Ru (0001), bare, reaction NiCp2 → C10H9Ni* + H* (by C-H scission; NiCp2 = bis(cyclopentadienyl)nickel) at a full inhibitor layer of aniline (bound by aniline → C6H6N* + ½ H2; 1.9 per nm²), less one molecule per cell,, 1.57 nm² cell, gas at 10 Pa by transition-state theory on optB88-vdW//r²SCAN+rVV10 (remark: not checked against measurements; a higher saddle may lie on the way; assumes that the H is carried off; with estimated vibrations) → log10(net TOF / s⁻¹) at 150 °C, without competing reactions 4.3, log10(net TOF / s⁻¹) at 250 °C, without competing reactions 4.2, log10(net TOF / s⁻¹) at 350 °C, without competing reactions 4.2